Calculated properties

Compound	Symmetry	System	Theory	Remark	Ta-rich equilibrium activation enthalpy of diffusion via V_Ta, with its most stable site as the zero of energy [eV]	Equilibrium activation energy for diffusion by the Ta vacancy mechanism, relative to its most stable site (N-rich limit) [eV]
TaN	P-62m	dissolved K, rich limits set by the pure elements or spontaneous vacancies, ignoring other compounds	DFT (r2SCAN)	this method missed its lab check; may not be converged with the cell's size; this route is in doubt	6.99	4.30